Formula  System  Functional  Remark  Thermodynamic threshold energy at 0 K [eV]
the gas-phase dissociative electron attachment e⁻ + CoCp(CO)(py) → Co(CO)(py)⁻ + Cp  py: pyridine  PBE0-D3(BJ)//ωB97X-D3(BJ)  not checked against measurements; a ground state's spin is unsure  2.01
gas-phase dissociative ionization e⁻ + Pt(CO)2(NCMe) → Pt(CO)(NCMe)⁺ + CO + 2 e⁻  NCMe: acetonitrile  ωB97M-V//ωB97X-D3(BJ)  not checked against measurements  8.19
the gas-phase dissociative ionization e⁻ + NbCl5(thf) → NbCl5 + THF⁺ + 2 e⁻  thf: tetrahydrofuran  ωB97M-V//ωB97X-D3(BJ)  not checked against measurements  10.23
gas-phase ion-pair formation e⁻ + W(vtms)(CO)4 → W(vtms)(CO)3⁻ (rearranged) + CO⁺ + e⁻  vtms: vinyltrimethylsilane  ωB97M-V//ωB97X-D3(BJ)  not checked against measurements  14.24
gas-phase dissociative ionization e⁻ + ScCl2(OtBu) → ScCl(OtBu) + Cl⁺ + 2 e⁻  -  CCSD(T)//ωB97X-D3(BJ)  not checked against measurements  18.22
gas-phase WF5⁺ production via e⁻ + WF5(OH) → WF5⁺ + OH + 2e⁻  -  CCSD(T)//ωB97X-D3(BJ)  not checked against measurements  13.23
gas-phase dissociative electron attachment e⁻ + MnEt(CO)4 → MnEt(CO)3⁻ + CO  -  B2GP-PLYP-D3(BJ)//ωB97X-D3(BJ)  not checked against measurements; the double hybrid and the other functionals disagree; spin-contaminated  1.16
electron-induced heterolytic cleavage PtBr2(CO)2 → PtBr(CO)2⁺ + Br⁻ in the gas phase  -  CCSD(T)//ωB97X-D3(BJ)  not checked against measurements  7.90
gas-phase dissociative electron attachment e⁻ + AsH(NEtMe)2 → AsH(NEtMe)⁻ + NEtMe  -  PBE0-D3(BJ)//ωB97X-D3(BJ)  not checked against measurements  1.30
gas-phase ion-pair formation e⁻ + La(NH2)(OEt)2 → La(NH2)(OEt)⁺ + OEt⁻ + e⁻  -  PBE0-D3(BJ)//ωB97X-D3(BJ)  not checked against measurements  7.75
gas-phase dissociative electron attachment e⁻ + InMe2(nBu) → InMe2⁻ + nBu  -  CCSD(T)//ωB97X-D3(BJ)  not checked against measurements  1.28
gas-phase ion-pair formation e⁻ + Sc(iPr)Cl2 → Sc(iPr)Cl⁺ + Cl⁻ + e⁻  -  r²SCAN-D4//ωB97X-D3(BJ)  not checked against measurements  7.56
gas-phase dissociative ionization e⁻ + VCp(OH) → VCp⁺ + OH + 2 e⁻  -  CCSD(T)//ωB97X-D3(BJ)  not checked against measurements  11.24
electron-induced heterolytic cleavage HfCl3(O2CH) → HfCl2(O2CH)⁺ + Cl⁻ in the gas phase  -  CCSD(T)//ωB97X-D3(BJ)  not checked against measurements  8.34
gas-phase dissociative ionization e⁻ + SbCl2(NEtMe) → SbCl2⁺ + NEtMe + 2 e⁻  -  ωB97M-V//ωB97X-D3(BJ)  not checked against measurements  10.68
the gas-phase dissociative ionization e⁻ + LaCl3(PMe3) → LaCl3 + PMe3⁺ + 2 e⁻  -  PBE0-D3(BJ)//ωB97X-D3(BJ)  not checked against measurements  8.91